Si(100)-2×1 surface saturated with H–Si–Si–OH dimers, all oriented the same way within a row, Cl atom (bonded to Si of the surface) of reacted ClF3 (split into Cl (on Si) and 3 × F (on Si)), adsorption density 0.85 nm⁻² by PBEsol ΔSCF on r²SCAN+rVV10 geometries (remark: other products may be lower) -> Cl 2p3/2 XPS binding energy referred to the vacuum level of the surface before adsorption and calibrated to a single measured peak 204.17 eV
clean NiAl(110) surface, Cl atom (bonded to Ga, and to Al of the surface; one of 2 alike) of intact adsorbed GaCl3, adsorption density 1.08 nm⁻² by PBEsol ΔSCF on r²SCAN+rVV10 geometries (remark: its lab check passed, but had no case like this; at best metastable, as a reacted form is lower) -> Cl 2p3/2 binding energy (referenced to the Fermi level, calibrated to one measured line) 198.54 eV
Si₀.₅Ge₀.₅(100) with every Si–Ge dimer saturated by OH (on Si) and H (on Ge), adjacent dimers in a row oppositely oriented, Cl atom (in ClMoO2; bonded to Mo) of the adsorbed product of the step O-H* + MoO2Cl2 → O-MoO2Cl* + HCl, adsorption density 0.82 nm⁻² by r²SCAN ΔSCF on r²SCAN+rVV10 geometries (remark: its lab check passed, but had no case like this; one random arrangement of the alloy; the product may have lower forms; less sure, as electrons probably drifted into a level that the hole pulls down) -> Cl 2p3/2 XPS binding energy referred to the vacuum level of the surface before adsorption and calibrated to a single measured peak 204.26 eV
HfO₂ (amorphous, 6.7 surface OH per nm²), Cl atom (bonded to Ti; accepting 3 H bonds from O; one of 3 alike) of intact adsorbed TiCl4, adsorption density 0.84 nm⁻² by HSE06 ΔSCF on r²SCAN+rVV10 geometries (remark: its lab check passed, but had no case like this; one small patch, and a learned potential made the glass; a bond of the surface opens) -> Cl 2p3/2 XPS binding energy referred to the vacuum level of the surface before adsorption and calibrated to a single measured peak 202.86 eV